Crystal, Functional, Remark, Reaction energy with each species adsorbed separately [eV]
N(CH3)3 loss from AlH2(N(CH3)3)* to give AlH2* + N(CH3)3* on tungsten (110), optB88-vdW//rev-vdW-DF2, this method puts whole depositions too far uphill, 0.43
BH3* + I* → BH2* + HI* on Mo(111), r2SCAN+rVV10//rev-vdW-DF2, not checked against measurements, 2.36